| formula | case | functional | remark | result |
|---|---|---|---|---|
| interstitial F in amorphous In-Ga-Zn oxide (In:Ga:Zn = 2:2:1) | charge -1, as a fluoride ion, with F bonded to In at 2.19 Å, In at 2.25 Å, In at 2.56 Å | r²SCAN | a learned potential made the glass | ω_max of the defect (harmonic, host fixed) 319 cm⁻¹; net charge on that F (Bader partitioning) -0.80 e |
| interstitial F in amorphous Ga-Zn-O with an Ga/Zn atomic ratio of 1/5 | charge: -1, species: fluoride, F neighbors: Zn 2.00 Å, Zn 2.14 Å, Zn 2.37 Å | r²SCAN | a learned potential made the glass | ω_max of the defect (harmonic, host fixed) 377 cm⁻¹; net charge on that F (Bader partitioning) -0.81 e |
| amorphous indium zinc oxide (5:1 In:Zn) with one O replaced by Cl | charge -1, as a chloride ion, with two electrons trapped near it, with Cl bonded to Zn at 2.33 Å, In at 2.64 Å, In at 2.80 Å | r²SCAN | a learned potential made the glass; in a larger cell the conduction band may take its electrons | ω_max of the defect (harmonic, host fixed) 235 cm⁻¹; net charge on that Cl (Bader partitioning) -0.68 e |
| fluorine interstitial (F_i) in a-In-Ga-Zn-O with In:Ga:Zn = 1:4:1 | charge -1, as a fluoride ion, with F bonded to Ga at 1.98 Å, In at 2.20 Å, Ga at 2.32 Å | r²SCAN | a learned potential made the glass | ω_max of the defect (harmonic, host fixed) 382 cm⁻¹; net charge on that F (Bader partitioning) -0.79 e |
| amorphous gallium zinc oxide (5:1 Ga:Zn) with one O replaced by F | charge -1, as a fluoride ion, with two electrons trapped near it, with F bonded to Ga at 1.94 Å, Ga at 2.26 Å | r²SCAN | a learned potential made the glass; the ion has left its site, so it's more like an interstitial near a neutral vacancy | ω_max of the defect (harmonic, host fixed) 427 cm⁻¹; net charge on that F (Bader partitioning) -0.81 e |
| F on O's site in amorphous In-Zn oxide (In:Zn = 1:5) | charge -1, as a fluoride ion, with two electrons trapped near it, with F bonded to Zn at 2.04 Å, In at 2.21 Å, In at 2.54 Å | r²SCAN | a learned potential made the glass; in a larger cell the conduction band may take its electrons | ω_max of the defect (harmonic, host fixed) 363 cm⁻¹; net charge on that F (Bader partitioning) -0.82 e |
| amorphous indium zinc oxide (1:1 In:Zn) with one O replaced by F | charge -1, as a fluoride ion, with two electrons trapped near it, with F bonded to Zn at 2.00 Å, In at 2.19 Å, Zn at 2.43 Å | r²SCAN | a learned potential made the glass; in a larger cell the conduction band may take its electrons | ω_max of the defect (harmonic, host fixed) 332 cm⁻¹; net charge on that F (Bader partitioning) -0.80 e |
| amorphous indium zinc oxide (1:2 In:Zn) with one O replaced by F | charge +1, as a fluoride ion, with F bonded to Zn at 2.09 Å, In at 2.20 Å, Zn at 2.45 Å | r²SCAN | a learned potential made the glass | ω_max of the defect (harmonic, host fixed) 304 cm⁻¹; net charge on that F (Bader partitioning) -0.81 e |